DFT results

PtMoW2 in P4/mmm by r2SCAN -> crystallographic density Dx 17.62 g/cm^3, ⟨dNN⟩ 2.796 Å, unit-cell parameter a 3.973 Å, length of lattice vector c 3.934 Å, mean bond length between the Mo site and its 12 nearest neighbours 2.800 Å
Al4TeSe2S in Pm by r2SCAN+D3(BJ) -> crystallographic density Dx 3.397 g/cm^3, ⟨dNN⟩ 2.423 Å, unit-cell parameter a 6.525 Å, cell length b 3.787 Å, length of lattice vector c 8.694 Å, lattice parameter β (conventional cell) 104.5 deg